DFT results

AlTi2N [P63/mmc, No. 194], Zn diffusing by the vacancy mechanism, replacing aluminum, with an aluminum-site vacancy as its partner; r²SCAN; magnetic moment of Zn (at the transition state) 0 μB; relaxation volume (at the transition state) 2.2 Å³; shortest Zn-Ti distance (at the transition state) 2.81 Å; shortest Zn-Al distance (at the transition state) 2.92 Å